Computed values

We ran PBE+rVV10L on a (0 1 0) slab of NiPtSi₂ (space group Pmc2₁) (17.4 Å film) and found that its vacuum work function is 4.7 eV.